Computed values

Q: What does EAM (force field) give for MgFePt2 (space group P4/mmm) (+1% biaxial strain in the (001) plane) (remark: doubtful: it relaxed to a cell whose proportions differ from the given one's by over 8%)?
A: The lowest optical phonon at the zone centre (negative if imaginary) is 70.64 cm⁻¹.

Q: What does DFT-HSE06 give for TiAgB (space group Cmcm, no. 63)?
A: The lowest optical phonon at the zone centre (negative if imaginary) is 143.9 cm⁻¹.

Q: What does DFT-r2SCAN give for MgZn4S5 (space group R3m)?
A: The lowest optical phonon at the zone centre (negative if imaginary) is 45.06 cm⁻¹.

Q: What does PET-MAD-S 1.6 (machine-learned potential) give for Ta3Nb5Pt2 (space group Amm2, no. 38)?
A: The lowest optical phonon at the zone centre (negative if imaginary) is 28.18 cm⁻¹.

Q: What does DFT-PBEsol give for ScInZnSe3 (space group Cmcm, no. 63) (+2% biaxial (010) strain at constant perpendicular cell length)?
A: The lowest optical phonon at the zone centre (negative if imaginary) is 16.81 cm⁻¹.

Task: estimate the MACE-MPA-0 (machine-learned potential) result for In5P3As2 (space group C2, no. 5).
Answer: lowest optical phonon at the zone centre (negative if imaginary) 67.27 cm⁻¹

Task: estimate the DFT-PBEsol result for Cu2GaBS4 (space group I-4, no. 82) (uniaxial strain ∥ [100]: +3%).
Answer: lowest optical phonon at the zone centre (negative if imaginary) 83.23 cm⁻¹

Task: estimate the DFT-r2SCAN result for HfPdGeSi (space group Pmn21).
Answer: lowest optical phonon at the zone centre (negative if imaginary) 73.18 cm⁻¹

Task: estimate the DFT-r2SCAN result for Cs5H3F2 (space group C2/m) (+2.4% biaxial strain in the (001) plane, other dimensions held).
Answer: lowest optical phonon at the zone centre (negative if imaginary) 31.41 cm⁻¹, mean electronic relative permittivity 2.580 and long-wavelength refractive index (mean over directions) 1.606

Task: estimate the DFT-r2SCAN result for K3TaS4 (space group P-43m, no. 215).
Answer: lowest optical phonon at the zone centre (negative if imaginary) 38.56 cm⁻¹

Task: estimate the DFT-PBEsol result for Ti3Mg2 (space group R-3m, no. 166) ((0001) biaxial strain, ε = -1.6%).
Answer: lowest optical phonon at the zone centre (negative if imaginary) 153.8 cm⁻¹

Q: What does PET-OMat-S (machine-learned potential) give for Li2CdI4 (space group I-42m, no. 121)?
A: The lowest optical phonon at the zone centre (negative if imaginary) is 37.86 cm⁻¹.

Task: estimate the DFT-r2SCAN result for Y3Ru2Ni (space group P4/mmm) (+2% biaxial strain in the (110) plane, other dimensions held).
Answer: lowest optical phonon at the zone centre (negative if imaginary) 59.95 cm⁻¹

Task: estimate the DFT-r2SCAN result for LiNb3O8 (space group Cm, no. 8) (at 4 gigapascals).
Answer: lowest optical phonon at the zone centre (negative if imaginary) 75.22 cm⁻¹, mean electronic relative permittivity 4.535 and long-wavelength refractive index (mean over directions) 2.130

Q: What does DFT-PBEsol give for KHS (space group P2_1/m, no. 11)?
A: The lowest optical phonon at the zone centre (negative if imaginary) is 47.42 cm⁻¹, the mean electronic relative permittivity is 2.975 and the long-wavelength refractive index (mean over directions) is 1.725.

Task: estimate the DFT-HSE06 result for K4ZnSb2 (space group R-3m, no. 166) ((10-10) biaxial strain, ε = -1%).
Answer: lowest optical phonon at the zone centre (negative if imaginary) 24.20 cm⁻¹

Q: What does DFT (LDA) give for CdSnSeO6 (space group P312)?
A: The lowest optical phonon at the zone centre (negative if imaginary) is 109.8 cm⁻¹.

Q: What does DFT-r2SCAN give for SrCu2Sn2 (space group C2/m, no. 12) (uniaxial strain ∥ [001]: +1%)?
A: The lowest optical phonon at the zone centre (negative if imaginary) is 93.77 cm⁻¹.

Task: estimate the DFT-r2SCAN result for SiGeO4 (space group I-4m2, no. 119).
Answer: lowest optical phonon at the zone centre (negative if imaginary) 268.3 cm⁻¹, mean lattice thermal conductivity at 300 K 37.61 W/(m K), lattice thermal conductivity across the c axis at 300 K 38.00 W/(m K), lattice thermal conductivity along the c axis at 300 K 36.82 W/(m K) and mean lattice thermal conductivity at 300 K with a single isotope of each element 38.59 W/(m K)

Q: What does DFT-PBEsol give for K2NaBi (space group F-43m) (remark: doubtful)?
A: The lowest optical phonon at the zone centre (negative if imaginary) is 69.50 cm⁻¹.

Task: estimate the DFT-r2SCAN result for Co2Pt8ZnCd (space group I4/mmm, no. 139) (at 5 gigapascals).
Answer: lowest optical phonon at the zone centre (negative if imaginary) -61.07 cm⁻¹

Task: estimate the vdW-DF3-opt1 result for VPd2Au (space group P4/mmm).
Answer: lowest optical phonon at the zone centre (negative if imaginary) 74.21 cm⁻¹

Q: What does r2SCAN+D3(BJ)-ATM give for SrPtSO6 (space group P312, no. 149)?
A: The lowest optical phonon at the zone centre (negative if imaginary) is 129.0 cm⁻¹, the mean electronic relative permittivity is 4.281, the long-wavelength refractive index (mean over directions) is 2.069 and the birefringence (extraordinary less ordinary index) is -0.466.

Task: estimate the SevenNet-l3i5 (machine-learned potential) result for WAg2Cu (space group P4/mmm).
Answer: lowest optical phonon at the zone centre (negative if imaginary) 77.26 cm⁻¹